Within PBE0-D3(BJ)//ωB97X-D3(BJ), the gas-phase dissociative electron attachment e⁻ + CoFCl(tmeda) → CoF(tmeda)⁻ (as loosely held pieces) + Cl (tmeda: tetramethylethylenediamine) (remark: not checked against measurements) is found to have a 0 K thermochemical threshold energy of 4.77 eV. The substitutional-interstitial Ti-N pair (Ti on the Co site) in cubic Co (Fm-3m) (108-site supercell, 3.92 Å apart, sharing 1 host neighbour, N beside 6 Co) was studied in PBEsol on rescaled r2SCAN geometries (remark: not checked against measurements), where its binding energy E$_{b}$ (positive values indicate an attractive interaction) equals -0.028 eV. Within PBE0-D3(BJ) on r2SCAN+rVV10 geometries, the reaction Ge-S + H2S → Ge-SH + H-S of one molecule with one Ge-S bond in glassy GeS$_{2}$ (at one 2.42 Å bond picked for a low product, with the attacked Ge bonded to 2 S, and the leaving S to 2 Ge at an angle of 89° to the bond) (remark: a learned potential made the glass) is found to have a calculated E$_{LUMO}$ − E$_{HOMO}$ at Γ for the starting cell without the molecule of 3.00 eV and a calculated supercell band gap at Γ with the unreacted molecule nearby of 3.10 eV. An O vacancy (charge 0; 6.7 Å into the amorphous Al2O3 from the interface; nearest its centre are Al at 1.6 Å, Al at 1.6 Å and O at 2.4 Å) in a stack of Si(001)–Al$_{2}$O$_{3}$ interface was studied in PBEsol on HSE06 geometries (remark: atoms' shifts narrowly missed their lab check; one small model of the interface; includes a wider rearrangement of the stack), where its Al 2p ΔBE due to the defect (initial state, single atom, r = 2.7 Å from the defect centre) equals 0.45 eV, its defect-induced O 1s XPS binding energy shift in the initial-state approximation, averaged over 2 atoms located 2.8 Å from the center of the defect equals -0.30 eV, its defect-induced initial-state O 1s binding-energy shift for one atom 2.9 Å from the defect center (lower-valued of 2 site types at that distance) equals -0.47 eV, its defect-induced O 1s core-level binding energy shift (initial-state approximation, single atom at 2.9 Å from the defect centre, higher-valued of 2 groups there) equals -0.32 eV, its Al 2p ΔBE due to the defect (initial state, single atom, r = 2.9 Å from the defect centre) equals -0.04 eV and its O 1s ΔBE due to the defect (initial state, single atom, r = 3.0 Å from the defect centre) equals 1.00 eV. Within DD-r2SCAN, Sc on Hf's site next to interstitial H in monoclinic HfO2 (P21/c) (in its lowest form at each charge) (remark: not checked against measurements) is found to have a lowest principal elastic dipole moment at charge 0 (positive sign: defect expands the lattice) of -2.2 eV, a middle principal value of the elastic dipole tensor P$_{ij}$ at q = 0 (positive = expands the crystal) of -0.3 eV and a largest eigenvalue of the defect force-dipole tensor at charge 0 (positive when the defect expands the lattice) of 3.2 eV. Within DFT-r2SCAN, decohesion at a (10-10) layer of interstitial oxygen atoms in hexagonal TaN (P-6m2) (WC-type structure, 2.95 O per nm² or 1 per 4 primitive cells of the plane, neutral cell, cut between atomic planes 1.70 Å apart, with N outermost on one side and Ta on the other) (remark: r2SCAN probably overstates the clean faces' magnetism) is found to have a largest site magnetic moment with the two halves pulled rigidly apart by 1.4 Å of 0.57 μ_B, a largest site magnetic moment with the two halves pulled rigidly apart by 2.2 Å of 0.65 μ_B and a largest magnetic moment on any atom after complete rigid separation of 0.61 μ_B. Within r2SCAN ΔSCF on HSE06 geometries, an N atom (bonded to 1 H at 1.01 Å and 3 Ga at 1.95 to 1.96 Å; bonded to the added H; 6.2 Å into the GaN from the interface at the N face (000-1) of GaN) at interstitial H (charge +1; 5.2 Å into the GaN from the interface at the N face (000-1) of GaN) in a stack of Si$_{3}$N$_{4}$/GaN stack with interfaces on the polar GaN faces (remark: atoms' shifts narrowly missed their lab check; one small model of the interface) is found to have a ΔE$_{B}$(N 1s) with respect to the mean E$_{B}$ inside the GaN without the defect of 1.30 eV. An O atom (neighbours Zn at 1.92 Å (which has 3 O), Zn at 1.94 Å (4 O), In at 2.13 Å (6 O); 3.17 Å from the defect) at interstitial H (charge -1; as H on metal; nearest metals Zn at 1.7 Å, Zn at 1.7 Å, Zn at 1.7 Å, Zn at 3.3 Å and Zn at 3.4 Å) in amorphous oxide of In and Zn in the atomic ratio 1:5 was studied in LAK ΔSCF on r2SCAN geometries (remark: not checked against measurements; a learned potential made the glass; usually not the lowest form at this charge; without the cell's charged background, about 0.2 eV higher per unit of positive charge), where its E$_{B}$(O 1s) − ⟨E$_{B}$(O 1s, defect-free film)⟩ equals -0.64 eV. Within DFT-r2SCAN, a Ga atom (bonded to 4 O; 2.84 Å from the defect) at an O vacancy holding one H (charge +1; as H on metal; the missing O was bonded to 2 In and 1 Ga; nearest metals In at 1.8 Å, In at 2.2 Å, Ga at 2.8 Å, In at 3.2 Å and In at 3.6 Å) in In-Ga-Zn oxide (amorphous, 10:1:1 metal atomic ratio) (remark: such values missed their lab check; a learned potential made the glass) is found to have a ⁷¹Ga quadrupole coupling constant (C_Q) of 19.2 MHz and an asymmetry parameter η of the electric field gradient tensor of 0.62. Sn_Ga point defect close to the interface of amorphous Al$_{2}$O$_{3}$ on amorphous InGa$_{3}$Zn$_{2}$O$_{8}$ (4.3 Å into the amorphous InGa3Zn2O8 from interface 1, at a site bonded to 4 O, Fermi level at the VBM of amorphous InGa3Zn2O8, against grey Sn and α-Ga) was studied in DFT-HSE06 (remark: one site in one model; includes a wider rearrangement of the stack; not converged with the cell's size; a hybrid's energy for a metal is a doubtful reference; not checked against measurements), where its E^f (q = +1) equals -2.30 eV. Within r2SCAN+rVV10, a top Sc atom (originally bonded to 5 O) carrying 3 hfac (the surface has 3 H on its O atoms) on bare bixbyite Sc2O3(111) (1.67 nm² cell) (remark: a state may be metastable; crowded by its periodic images) is found to have an atomic charge of Sc from Bader analysis of 2.12 e, a sum of the Bader charges of the ligands of -2.61 e, an outward relaxation of the Sc atom of 1.50 Å, a minimum bond length of the Sc atom to the surface of 1.93 Å and a number of remaining Sc–surface bonds of 3. an As dangling bond backed by two Ga and one As, near the Al$_{2}$O$_{3}$/As-terminated GaAs(001) interface (1.6 Å into the GaAs from interface 2, the lower As-terminated (001) face of GaAs against Al2O3, total charge 0, reaction: among the atoms of As-H + HF, a step that breaks As-H, As-H, Ga-As and Al-F and forms As-As, As-H, Ga-H, Al-F, O-Al and Al-F) was studied in RPBE (remark: one path at one site in one model; an end point may not be fully relaxed; the path dips below its start; not checked against measurements), where its ΔE$_{rxn}$ equals 0.51 eV. Within harmonic transition-state theory on r2SCAN+rVV10//rev-vdW-DF2, the bond-breaking step CH$_{3}$OH* → CH$_{3}$* + OH* on Rh(111) with a pre-adsorbed (EtCp) layer of 1.9 nm⁻² (1.57 nm² cell) (remark: the same calculation in rev-vdW-DF2 missed its lab check on clean surfaces' barriers; the slab's lower magnetic state isn't used) is found to have a log10 of the forward rate constant in s⁻¹ at 200 °C of -9.6, a log10 of the forward rate constant in s⁻¹ at 300 °C of -5.8, a log10 of the forward rate constant in s⁻¹ at 400 °C of -3.1, a 300 °C reverse rate constant per site at unit coverages, log10(k/s⁻¹) of -8.4 and a log10(reaction probability per collision from the gas) at 300 °C, site blocking by the layer ignored of -15.6. Within r2SCAN+rVV10//rev-vdW-DF2, the reaction Ir(EtCp)(CO)2* → Ir(CO)2* + (EtCp)* on Ir(111) precovered with 5.6 NH per nm² (1.61 nm² cell) (remark: the same calculation in rev-vdW-DF2 missed its lab check on clean surfaces' barriers; the layer has a lower arrangement that the search missed; the barrier may be too high, as the path starts above the reactants' lowest state; the layer rearranges into a higher form than its reference, and a lower one may exist; the search may have missed a lower arrangement of the layer; no saddle, and the path may rise further) is found to have an energy of the highest point on the proposed path relative to the gas-phase reactant of -2.40 eV. Within DFT-HSE06, a F–P defect pair ($\mathrm{F_{i}}$–$\mathrm{P_{N}}$) in wurtzite GaN (P6$_{3}$mc) (net spin 0 μB at charge +1 and 1 μB at charge 0) (remark: one charge is never the lowest (negative U)) is found to have an E(+/0) - E$_{VBM}$ of 1.78 eV and a donor ionization energy (+/0) of 1.43 eV. Within r2SCAN+rVV10 on rev-vdW-DF2 geometries, an ordered monolayer of the amine C12H27N (R-NH2 → RNH2*, R = dodecyl) on unpassivated (0001) face of hexagonal La$_{2}$O$_{3}$ (remark: not checked against measurements; a small difference, which magnifies errors) is found to have a ΔE$_{rxn}$ per additional molecule for a coverage change from 2.99 to 3.74 nm⁻² (exothermic if negative) of -1.9 eV and a ΔE$_{rxn}$ per additional molecule for a coverage change from 3.74 to 4.99 nm⁻² (exothermic if negative) of -0.4 eV.